Simulation summary

When a Pd₄AuIn(100) slab (C2/m, monoclinic) (12.6 Å thick film) is calculated with hybrid DFT (HSE06), the electronic DOS in a window of about ±0.2 eV centered on the Fermi energy is 0.274 states/eV per atom.
We ran DFT (LDA) on a sheet of TaSn₃S₆Se₂ (Pm, monoclinic) (layer number N = 1) and found that its electronic DOS in a window of about ±0.2 eV centered on the Fermi energy is 0.146 states/eV per atom.
We ran hybrid DFT (HSE06) on a Ti₂In₂N(101̄1) slab (R3̄m, rhombohedral) (8.1 Å thick film) and found that its electronic DOS in a window of about ±0.2 eV centered on the Fermi energy is 0.390 states/eV per atom.
We ran SOGGA on Y₄PdZn₂Al (R3̄m, rhombohedral) and found that its electronic DOS in a window of about ±0.2 eV centered on the Fermi energy is 0.647 states/eV per atom.
We ran MS0 on a LaPd₄Sn₂(100) slab (P4₂/mnm, tetragonal) (4.0 Å thick film) and found that its electronic DOS in a window of about ±0.2 eV centered on the Fermi energy is 0.734 states/eV per atom.
We ran DFT (LDA) on a sheet of vanadium disulfide (VS₂) (Cmce, orthorhombic) (number of layers: 2) and found that its electronic DOS in a window of about ±0.2 eV centered on the Fermi energy is 0.992 states/eV per atom and its largest atomic spin magnetic moment is 0.010 μ_B.
When a (110) film of Zr3AlN (about 10 Å thick, with Zn for the outermost Al) is calculated with hybrid DFT (HSE06), the electronic DOS in a window of about ±0.2 eV centered on the Fermi energy is 0.579 states/eV per atom.
When a HfTi₃As₂P₂(112̄0) slab (P3m1, trigonal) (5.3 Å thick film) is calculated with DFT (r2SCAN), the electronic DOS in a window of about ±0.2 eV centered on the Fermi energy is 0.480 states/eV per atom.
We ran DFT (PBEsol) on a Nb₄Au(001) slab (C2/m, monoclinic) (10.8 Å thick film) and found that its electronic DOS in a window of about ±0.2 eV centered on the Fermi energy is 1.091 states/eV per atom.
When a (100) film of FeNi₄ (around 7 Å thick, {211} surface in the parent cubic setting, substitutional Pt on the outermost Ni sites) is calculated with DFT (r2SCAN), the electronic DOS in a window of about ±0.2 eV centered on the Fermi energy is 1.031 states/eV per atom, the spin polarisation in the vicinity of the Fermi level is -71.67 % and the largest atomic spin magnetic moment is 3.065 μ_B.
When a (10-11) film of Ta₇Cr₆ (ca. 8 Å thick) is calculated with MS1, the electronic DOS in a window of about ±0.2 eV centered on the Fermi energy is 1.074 states/eV per atom.
We ran DFT (r2SCAN) on MnMoP₂ (P6₃/mmc, hexagonal) and found that its electronic DOS in a window of about ±0.2 eV centered on the Fermi energy is 0.450 states/eV per atom, its spin polarisation in the vicinity of the Fermi level is -34.72 % and its largest atomic spin magnetic moment is 2.572 μ_B.